## β-Si3N4(0001) with 6.0 NH2 and 6.0 NH per nm², surface N atom (bonded to 2 H and Si, and to Ir of the adsorbate; 0.3 Å above the adsorbate-free surface's top heavy atom) beside the adsorbed product of the step N-H* + Ir(acac)3 → N-Ir(acac)2* + Hacac, coverage 0.67 per nm²
HSE06 ΔSCF on r2SCAN+rVV10 geometries results
remark: its lab check passed, but had no case like this; the product may have lower forms
N 1s XPS peak position on a binding-energy scale zeroed at the adsorbate-free surface's vacuum level and calibrated with one measured line: 403.48 eV
N 1s BE shift from the substrate signal: 3.05 eV